DFT results

Compound	Space group	System	Theory	Remark	Result
MnCoO4	C2/m	sheet, 1 layer	r²SCAN	-	net moment 0.67 μB/atom
tetragonal Rb<sub>2</sub>NiCl<sub>5</sub>	I4mm	(1 0 0)-oriented surface, 14.1 Å thick	HSE06	-	largest spin moment on one atom 0.973 μB
Ta2NbN3	P63/mmc	neutral B interstitial, 48-atom cell	r²SCAN	-	largest shift of a host atom 0.105 Å
tetragonal Li<sub>4</sub>Sr<sub>4</sub>BiSb<sub>3</sub>	I4mm	-	r²SCAN	doubtful	mean electron mass 0.54 m_e
hexagonal YHfPt<sub>4</sub>Ga<sub>2</sub>	P-6m2	(11-20)-oriented surface, 8.6 Å thick	r²SCAN	-	density of states within about 0.2 eV of the Fermi level 0.564 states/eV per atom
tetragonal FeCoNi<sub>2</sub>Pt<sub>4</sub>	I4/mmm	-	HISS	-	volume 13.8 Å³/atom
Ta2CN	P-6m2	Ti substituting for Ta (site 1 of 4), 12.5% Ti	r²SCAN	-	density of states within about 0.4 eV of the Fermi level 0.401 states/eV per atom; spin polarisation near the Fermi level -8.84 %; net spin moment of the cell 3.157 μB; largest spin moment on one atom 0.594 μB
cubic TaCr<sub>2</sub>	Fd-3m	-	rSCAN	-	density of states within about 0.4 eV of the Fermi level 0.988 states/eV per atom
tetragonal ZrTiAg	I4mm	(1 0 0)-oriented surface, 9.3 Å thick	HSE12+SOC	-	density of states within about 0.2 eV of the Fermi level 0.486 states/eV per atom
Cd5ZnSe2Te4	P3m1	Br substituting for Te (site 2 of 4), 1 in 16	r²SCAN	-	lattice constant a 4.493 Å; lattice constant c 22.03 Å; mean distance from the doped site to its 4 nearest neighbours 2.911 Å; change in volume per atom 0.502 %
trigonal Mg<sub>3</sub>Y<sub>3</sub>PtSi<sub>2</sub>	P31m	Zn-on-Si substitution, 1/12 substitution	MS0	-	density of states within about 0.4 eV of the Fermi level 0.404 states/eV per atom
YAP (YAlO<sub>3</sub>)	-	Ge-on-Al substitution, 1/8 substitution	HSE06	-	theoretical widest gap near the Fermi level 4.293 eV; theoretical gap between filled and empty levels 1.430 eV; net spin moment of the cell 1 μB; largest spin moment on one atom 0.391 μB
SrPtIn	Pnma	(010) surface, 4.5 Å film	TM	doubtful	density of states within about 0.2 eV of the Fermi level 0.410 states/eV per atom
orthorhombic Sn<sub>2</sub>Ge<sub>3</sub>C	Imm2	-	LDA	-	density of states within about 0.2 eV of the Fermi level 0.103 states/eV per atom; shear modulus (Hill average) 47.98 GPa; Young's modulus (Hill average) 118.8 GPa; Poisson's ratio (Hill average) 0.238; longitudinal speed of sound in a polycrystal 4.750 km/s; transverse speed of sound in a polycrystal 2.786 km/s
tetragonal Zn<sub>5</sub>S<sub>4</sub>Se	I-4m2	(1 0 0)-oriented surface, 3.8 Å thick	PBEsol+D3(BJ)	-	theoretical band gap 3.11 eV
rock-salt CdO	-	neutral Cd vacancy defect, 32-atom supercell	r²SCAN	-	density of states within about 0.4 eV of the Fermi level 0.513 states/eV per atom